Simulation summary

crystal  symmetry  case  theory  result  expt.
hexagonal YN  P6_3/mmc  -  GW (G₀W₀@LDA)  computed band gap 1.66 eV  YN (Fm-3m): band gap = 1.5 eV
tetragonal NbTiSr2O6  P4/mmm  -3% (001) biaxial strain  PBE  energy relative to the unstrained cell 30.36 meV/atom; mean in-plane stress, positive in tension -13.13 GPa  -
Zr2Nb3N5  R-3m  -  PBEsol  density of states within about 0.2 eV of the Fermi level 0.420 states/eV per atom  -
tetragonal Li4NH  I4_1/a  -  r2SCAN+D4  static dielectric constant 10.9  -
orthorhombic MgSrH4  Cmc2_1  at 6 GPa  PBE  lowest optical phonon at the zone centre (negative if imaginary) 88.76 cm⁻¹; mean electronic relative permittivity 4.413  -
tetragonal Al3CuPd3Pt  P4mm  -2.4% (100) biaxial strain  PBE  density of states within about 0.2 eV of the Fermi level 0.377 states/eV per atom; mean in-plane stress, positive in tension -0.467 GPa  -
tetragonal InCuPb2  P4/mmm  -  LDA  volume 23.0 Å³/atom  -
tetragonal Ti2PbSrO6  P4/mmm  -  LDA  formation energy -3.32 eV/atom  -
cubic PbHfSrBaO6  F-43m  -  LAK  formation energy -2.84 eV/atom  -
Ca2TiNbO6  P4/mmm  -  SevenNet-l3i5 (machine-learned potential)  volume 12.6 Å³/atom  -
monoclinic Hg3PbSe2Te2  Pm  -  HSE06@PBE  computed band gap 0.78 eV  -
rhombohedral AsIn3O6  R3  -  PBEsol  computed band gap 1.81 eV  -